First-principles data

crystal, system, method, remark, result
polar orthorhombic HfO2 (space group Pca2₁), "ε_biax = +1%, (101) film, monodomain, axes: 1 long, 3 along P (P = 0 in fluorite)", DFT (LDA), not checked against measurements, piezoelectric tensor component e33 -1.39 C/m²; piezoelectric tensor component e31 -1.42 C/m²; piezoelectric tensor component e32 -1.29 C/m²; piezoelectric tensor component e15 -0.18 C/m²; piezoelectric tensor component e24 0.74 C/m²
amorphous indium-gallium oxide (1:5 In:Ga), "O atom (bonded to 2 In and 1 Ga; 3.59 Å from the defect) at an O vacancy (charge 0; the missing O was bonded to 2 In and 2 Ga; nearest metals In at 2.0 Å, In at 2.0 Å, Ga at 2.1 Å, Ga at 2.5 Å and Ga at 3.1 Å)", LAK on r2SCAN geometries, such values missed their lab check; a learned potential made the glass, ¹⁷O NMR quadrupolar coupling parameter C_Q 5.29 MHz
bare Si(100) p(2×2) surface with tilted dimers, "In atom (in CH3In; bonded to C, and to 2 Si of the surface) of reacted InMe3 (split into CH3In (on Si) and 2 × CH3 (on Si)), surface concentration Γ = 0.85 nm⁻²", r2SCAN ΔSCF on r2SCAN+rVV10 geometries, not checked against measurements; other products may be lower, binding-energy shift ΔEB of the In 3d5/2 peak from In with 3 C neighbours in trimethylindium vapour -1.06 eV; initial-state part of the In 3d5/2 shift (relative to In bonded to 3 C in gaseous InMe3) 1.58 eV; final-state (screening) part of the In 3d5/2 shift (relative to In bonded to 3 C in gaseous InMe3) -2.64 eV
amorphous In-Ga-Zn oxide (In:Ga:Zn = 2:1:1), "In atom (bonded to 5 O; 3.96 Å from the defect) at an O vacancy holding one H (charge +1; as H on metal; the missing O was bonded to 1 In, 1 Ga and 1 Zn; nearest metals Ga at 1.8 Å, In at 2.3 Å, Zn at 2.6 Å, Ga at 3.3 Å and Zn at 3.5 Å)", DFT-r2SCAN, "such values missed their lab check, which had only other elements; a learned potential made the glass", ¹¹⁵In NMR quadrupolar coupling parameter C_Q -348 MHz; EFG tensor asymmetry 0.28